DFT results

We ran r²SCAN, against HSE06's band edges on an interstitial Cl atom (Cl_i) in SrAlSi5O2N7 [P1] and found that its donor transition level below the conduction band minimum is 3.27 eV, its deepest defect level measured from the nearest band edge is 1.79 eV and its acceptor ionization energy is 1.79 eV. When ZrRhGe [Pnma] is calculated with DFT (r2SCAN), the formation energy per atom is -1.00 eV per atom.